Task: estimate the MN15-L result for a neutral N self-interstitial in BaBe₂N₂ (I4/mcm, tetragonal) (30-atom supercell).
Answer: total spin magnetic moment of the cell 1 μB and max. atomic spin moment m_s 0.321 μB

Task: estimate the GGA-PBEsol result for a neutral Cu monovacancy in KMgCuS₂ (P2/c, monoclinic) (40-atom supercell) (remark: doubtful: it relaxed to a cell whose proportions differ from the given one's by over 8%).
Answer: total spin magnetic moment of the cell 1 μB and max. atomic spin moment m_s 0.330 μB

Task: estimate the BLYP+D3(BJ) result for a substitutional Se impurity at the N site (next to 1 C) in CuC₂N₃ (Cmcm, orthorhombic) (1-in-24 replacement).
Answer: total spin magnetic moment of the cell 1 μB and max. atomic spin moment m_s 0.521 μB

Task: estimate the TASK result for a substitutional Si impurity at the P site in orthorhombic KH₂PO₄ (1-in-4 replacement).
Answer: total spin magnetic moment of the cell 1 μB and max. atomic spin moment m_s 0.425 μB

Q: What does r2SCAN meta-GGA give for a substitutional Bi impurity at the Cd site in CdAs₂ (I4₁22, tetragonal) (1-in-8 replacement) (remark: doubtful: the moment doesn't fit the electron count, so bands are partly filled on this k-mesh)?
A: The total spin magnetic moment of the cell is 0.703 μB and the max. atomic spin moment m_s is 0.202 μB.

Task: estimate the GGA-PBEsol result for a substitutional F impurity at the O site (site 3 of 3) in α-BaZrP₂O₈ (C2/m, monoclinic) (1-in-24 replacement).
Answer: total spin magnetic moment of the cell 1 μB and max. atomic spin moment m_s 0.267 μB

Task: estimate the r2SCAN meta-GGA result for H substituting for O in MgAl2O4 (I41/amd) (1 in 16).
Answer: total spin magnetic moment of the cell 0.999 μB and max. atomic spin moment m_s 0.101 μB

Task: estimate the r2SCAN+D3(BJ) result for a neutral interstitial Li atom in ZrTiGe₄O₁₂ (C2, monoclinic) (36-atom supercell).
Answer: total spin magnetic moment of the cell 1 μB and max. atomic spin moment m_s 0.657 μB

Q: What does GGA-PBEsol give for Ti substituting for Sc in ScOF (Fddd) (1 in 8)?
A: The total spin magnetic moment of the cell is 1 μB and the max. atomic spin moment m_s is 0.630 μB.

Task: estimate the vdW-DF-cx result for a substitutional W impurity at the Lu site in zircon-type LuVO₄ (I4₁/amd, tetragonal) (x_W = 16.7%) (remark: doubtful: the moment doesn't fit the electron count, so bands are partly filled on this k-mesh).
Answer: total spin magnetic moment of the cell 2.245 μB and max. atomic spin moment m_s 0.758 μB

Task: estimate the BEEF-vdW result for a neutral Sb monovacancy in K₂Pb₂AsSb (P3m1, trigonal) (24-atom supercell) (remark: doubtful: the moment doesn't fit the electron count, so bands are partly filled on this k-mesh).
Answer: total spin magnetic moment of the cell 0.748 μB and max. atomic spin moment m_s 0.063 μB

Q: What does PBEsol+SOC give for a substitutional Ce impurity at the Sc site in hexagonal delafossite ScCuO₂ (1-in-8 replacement)?
A: The total spin magnetic moment of the cell is 0.954 μB, the max. atomic spin moment m_s is 0.697 μB and the maximum on-site orbital magnetic moment (absolute value) is 0.378 μB.